{"compound": "Ti2Ni21B6", "space_group": "Fm-3m", "system": "no spin", "method": "r2SCAN", "V/N [A^3/atom]": 9.7}
{"compound": "BaMg2(PO4)2", "space_group": "I41/acd", "method": "r2SCAN+U", "V/N [A^3/atom]": 11.4}
{"compound": "ordered As₂Te₀.₇₅S₂.₂₅", "space_group": "P-1", "method": "HSE06+D3", "V/N [A^3/atom]": 22.4}
{"compound": "La₁₅Cu₁₆AlO₄₈", "space_group": "R3", "method": "r2SCAN+U", "V/N [A^3/atom]": 11.5}
{"compound": "Ba₄Hf₃O₁₀", "space_group": "I4/mmm", "method": "r2SCAN", "V/N [A^3/atom]": 15.4}
{"compound": "Nb₅Se₈", "space_group": "C2/m", "method": "PBEsol", "V/N [A^3/atom]": 20.1}
{"compound": "MgNiSi₂", "space_group": "P2₁/m", "method": "r2SCAN", "V/N [A^3/atom]": 14.7}
{"compound": "TlNb₁₂Te₁₆", "space_group": "P-3", "method": "r2SCAN+rVV10", "V/N [A^3/atom]": 25.2}